First-principles data

Compound, Case, Functional, Remark, Segregation energy from an interstitial site in bulk RuAl (negative if bound) (mean per solute atom) [eV]
F at the asymmetric 52.2° grain boundary (3 -4 0)/(2 -11 10) (Σ75) in CsCl-type RuAl, "lowest arrangement found, 3.0 solute atoms per nm²", RPBE, "not checked against measurements; the solute changed the boundary's structure; counted from an added atom in the bulk, though it's lower there on a host's site", -3.72